Within r2SCAN (VASP), substitutional Zn on the Al site at the (111) intrinsic stacking fault in aluminum (Al) in Fm3̄m (remark: this method missed its lab check) is found to have a change in fault energy per 1% of sites, estimated for a dilute random solid solution of 1.2 mJ/m².